Calculated properties

Crystal	Symmetry	Theory	Mean atomic volume [Å³ per atom]
AuCu2Ag	I-4m2	GGA-PBEsol	14.2